Benchmark for NaTbO2 (I41/amd)

Lattice constant a. Measurements give 4.631 Å (α-LiFeO2 type). Calculations give 4.609 Å with DFT (PBEsol).

Lattice constant c. Experiment gives 10.374 Å (α-LiFeO2 type). Calculations give 10.27 Å with DFT (PBEsol).